Simulation summary

compound, space group, method, result, experimental value
Pb(OH)2, Pnnm, r2SCAN+rVV10, calculated density 6.06 g cm⁻³; formation energy with respect to competing phases 101 meV/atom; E_coh 3.75 eV atom⁻¹, Pb(OH)2 (phase not stated): density = 5.69 g/cm³
Sm₂MgGe₂, #127, DFT-PBE, calculated density 6.57 g cm⁻³; formation energy with respect to competing phases -51 meV/atom; electronic DOS g(EF) 0.37 per eV per atom, -
NaRh6Ge4, P-6m2, DFT-PBEsol, calculated density 9.33 g cm⁻³; electronic DOS g(EF) 0.60 per eV per atom, -
SrSmAlO₄, #107, DFT (r2SCAN), calculated density 6.44 g cm⁻³; formation energy with respect to competing phases -16 meV/atom, -
KBi₂CdO₆, #2, r2SCAN+rVV10, calculated density 5.93 g cm⁻³; formation energy with respect to competing phases 105 meV/atom; E_coh 3.63 eV atom⁻¹, -
Ho₂Th₂SiSe₃, #123, DFT (r2SCAN), calculated density 8.71 g cm⁻³; formation energy with respect to competing phases 65 meV/atom; electronic DOS g(EF) 0.52 per eV per atom, -
CoMnF₄, #109, r2SCAN+U+rVV10, calculated density 4.27 g cm⁻³; formation energy with respect to competing phases 6 meV/atom, -
ZrRuGe, #46, DFT (r2SCAN), calculated density 8.89 g cm⁻³; formation energy with respect to competing phases -113 meV/atom; E_coh 6.14 eV atom⁻¹; electronic DOS g(EF) 0.34 per eV per atom, -
TiVSe₄, #10, DFT (r2SCAN), calculated density 5.14 g cm⁻³; formation energy with respect to competing phases 14 meV/atom; E_coh 4.31 eV atom⁻¹; electronic DOS g(EF) 0.25 per eV per atom, -
MnNiIr, Imm2, DFT-PBE, calculated density 13.55 g cm⁻³; formation energy with respect to competing phases 75 meV/atom; E_coh 5.47 eV atom⁻¹; electronic DOS g(EF) 1.06 per eV per atom, -
InNbF₆, #148, r2SCAN+U, calculated density 3.53 g cm⁻³; formation energy with respect to competing phases -33 meV/atom, -
Mg₂HfBr₆, #156, r2SCAN+rVV10, calculated density 5.14 g cm⁻³; formation energy with respect to competing phases 54 meV/atom; E_coh 3.68 eV atom⁻¹, -
LiMgH2(BH4), P-42m, DFT (r2SCAN), calculated density 0.95 g cm⁻³; formation energy with respect to competing phases 131 meV/atom; E_coh 2.82 eV atom⁻¹, -
LiLa₄AuO₈, #65, DFT-PBE, calculated density 7.02 g cm⁻³; formation energy with respect to competing phases -9 meV/atom; E_coh 6.06 eV atom⁻¹, -
Cs2Li2ZrTe4, P42/mcm, DFT-PBE, calculated density 4.12 g cm⁻³; E_coh 3.35 eV atom⁻¹, -
RbNaSeO₃, #186, DFT-PBE, calculated density 3.63 g cm⁻³; formation energy with respect to competing phases 31 meV/atom; E_coh 3.73 eV atom⁻¹, -
MoIr₃, #221, DFT-PBE, calculated density 19.03 g cm⁻³; formation energy with respect to competing phases 69 meV/atom; E_coh 7.35 eV atom⁻¹; electronic DOS g(EF) 0.81 per eV per atom, -
CsYZn₃Se₅, #160, r2SCAN+rVV10, calculated density 5.18 g cm⁻³; E_coh 3.65 eV atom⁻¹, -
VNi₃Al₂, #164, DFT-PBE, calculated density 6.38 g cm⁻³; E_coh 4.89 eV atom⁻¹; electronic DOS g(EF) 0.71 per eV per atom, -
CoFeO(AsO₄), #15, DFT (r2SCAN), calculated density 4.76 g cm⁻³; formation energy with respect to competing phases 28 meV/atom; E_coh 4.72 eV atom⁻¹, -
Ca₈Ni, #187, DFT (r2SCAN), calculated density 1.80 g cm⁻³; formation energy with respect to competing phases 16 meV/atom; E_coh 2.37 eV atom⁻¹; electronic DOS g(EF) 0.90 per eV per atom, -
Ti6Mn7H2, C2/m, DFT-PBEsol, calculated density 6.51 g cm⁻³; electronic DOS g(EF) 0.93 per eV per atom, -
Cs₂LiAlP₂, #115, r2SCAN+rVV10, calculated density 3.85 g cm⁻³; formation energy with respect to competing phases 75 meV/atom; E_coh 3.05 eV atom⁻¹, -
KMn3CuP3, Pmmn, DFT (r2SCAN), calculated density 3.99 g cm⁻³; formation energy with respect to competing phases 95 meV/atom; E_coh 3.54 eV atom⁻¹; electronic DOS g(EF) 0.26 per eV per atom, -